DFT results

H_i near the pseudomorphic Si$_{0.5}$Ge$_{0.5}$/Si(001) interface, 4.2 Å into the Si$_{0.5}$Ge$_{0.5}$ from interface 1, 2 Si neighbours at charge +1, 1 Si at charge -1 / HSE06 hybrid DFT (remark: one site in one model; a metastable level; this method missed its lab check) / E$_t$ − E$_v$ (+1/0), Si$_{0.5}$Ge$_{0.5}$ 0.46 eV / energy from the +1/0 defect transition level up to the Si$_{0.5}$Ge$_{0.5}$ CBM 0.28 eV / E(+1/0) − E$_V$, with E$_V$ of Si 0.97 eV / trap depth below the Si conduction band, +1/0 transition 0.15 eV / E$_t$ − E$_v$ (0/-1), Si$_{0.5}$Ge$_{0.5}$ 0.05 eV / energy from the 0/-1 defect transition level up to the Si$_{0.5}$Ge$_{0.5}$ CBM 0.69 eV
an O vacancy near the interface of SiO2 on Si0.5Ge0.5(001) strained to Si, 4.5 Å into the amorphous SiO2 from interface 2, at a site bonded to 2 Si / TASK (remark: one site in one model; one charge is only metastable; not converged with the cell's size; the same calculation in HSE06 missed its lab check) / E$_t$ − E$_v$ (+2/+1), Si$_{0.5}$Ge$_{0.5}$ -0.99 eV / E$_t$ − E$_v$ (+2/0), Si$_{0.5}$Ge$_{0.5}$ -2.08 eV